Simulation summary

## CoNiIn6 (P4/mmm)
PET-OMat-S (machine-learned potential) results
ΔHf: 0.1 eV/atom

## Al₄CuIr₃La₂ (P4̄m2)
DFT (PBEsol) results
DOS within ~0.2 eV of EF: 0.740 states/eV per atom

## MoV₃Nb₂ (R3̄m), -2% (0001) biaxial strain
LDA (VWN) results
computed band gap Eg: 0.0 eV

## AsNO (Cc), using the PNO cell parameters
DFT (PBEsol) results
polycrystalline transverse sound velocity: 1.969 km/s
θD^el: 283.6 K